1. boron nitride (F$\bar{4}$3m, no. 216), lattice B atom given an initial recoil energy, one 51.4 eV recoil event along [1 1 0.17] in a 184-atom cell at 0 K, 4-fold coordinated by N, launched 28° from the vector to a bonded neighbour, initial line of flight passing 0.3 Å from the B atom 2.5 Å ahead: r2SCAN (remark: not checked against measurements) energy stored in the relaxed damage 14.17 eV
2. gallium phosphide (F$\bar{4}$3m, no. 216), lattice Ga atom given an initial recoil energy, single 14.3 eV recoil event in a 144-atom cell at 0 K, 4-fold P coordination, launched ~3° from [110] and 38° from the vector to a bonded neighbour, initial line of flight passing 0.2 Å from the Ga atom 3.9 Å ahead: PBEsol on r2SCAN geometries (remark: not checked against measurements) energy stored in the relaxed damage 5.57 eV